transition-state theory on optB88-vdW//r2SCAN+rVV10 (no better than guessing on published processes) run on clean TiN(100) versus amorphous SiO₂ with a surface OH density of 4.1 per nm², initial uptake of bis(ethylbenzene)molybdenum after the inhibitor butanal (100 Pa; a layer with a one-molecule gap in each cell wherever it stays), precursor at 10 Pa (remark: r2SCAN+rVV10 missed its lab check on sticking probabilities; first steps on ideal surfaces, not a film's selectivity; one patch of a glass that a learned potential made; the limits are for a further step that takes 1 s or no time; the slab has a lower form; this approach missed its lab check on selectivity; uptake on SiO2 is rough; uptake on TiN(100) is rough) finished: lower limit of log10 of the uptake rate on TiN(100) over that on SiO2 (150 °C) = -16.1, lower limit of log10 of the uptake rate on TiN(100) over that on SiO2 (250 °C) = -11.5, lower limit of log10 of the uptake rate on TiN(100) over that on SiO2 (350 °C) = -9.2, upper limit of log10 of the uptake rate on TiN(100) over that on SiO2 (150 °C) = -12.9, upper limit of log10 of the uptake rate on TiN(100) over that on SiO2 (250 °C) = -7.2, upper limit of log10 of the uptake rate on TiN(100) over that on SiO2 (350 °C) = -3.3
ωB97M-V//ωB97X-D3(BJ) run on the gas-phase dissociation TiF4(SMe2)⁺ (in loosely held pieces) → TiF3(SMe2) + F⁺ (remark: not checked against measurements) finished: dissociation energy at 0 K = 13.85 eV
RPBE//rev-vdW-DF2 run on adsorbed Mo(NH)(CO) on β-phase Mo₂N(001) with a mixed Mo–N termination (remark: the same calculation in rev-vdW-DF2 missed its lab check) finished: formation energy (against Mo(s), CH4(g), H2O(g), NH3(g) and H2(g)) = 2.57 eV
rev-vdW-DF2 run on solid Ti(C6H6NO)2(OiPr)2 (C6H6NO has SMILES [O-]Cc1ccccn1), molecular crystal, space group P21/c, 4 formula units per primitive cell (remark: this method missed its lab check on differences between like compounds; this functional's sublimation energies depend on the pseudopotentials) finished: static sublimation energy (no vibrations) = 156.4 kJ/mol, sublimation enthalpy at 298 K (estimated as the static energy minus 2RT) = 151.5 kJ/mol, energy to separate the crystal into unrelaxed molecules = 164.0 kJ/mol, energy change of a free molecule on relaxing from its shape in the crystal = -7.6 kJ/mol